Computed values

Compound, Space group, Case, Theory, Result
HfB2, P6/mmm, "Bi migration by the vacancy mechanism, on Hf's site, paired with a vacancy of Hf", r2SCAN meta-GGA, Bader atomic charge of bismuth in the transition-state configuration 0.60 e; transition-state bismuth magnetic moment 0 μB; relaxation volume at the saddle point 12.4 Å^3; minimum Bi-B distance at the transition state 2.43 Å; minimum Bi-Hf distance at the transition state 2.65 Å
tantalum diboride, "P6/mmm, #191", "Bi diffusion via vacancies, substitutional on the Ta site, paired with V_Ta", r2SCAN meta-GGA, Bader atomic charge of bismuth in the transition-state configuration 1.09 e; transition-state bismuth magnetic moment 0.01 μB; relaxation volume at the saddle point 15.8 Å^3; minimum Bi-B distance at the transition state 2.38 Å; minimum Bi-Ta distance at the transition state 2.99 Å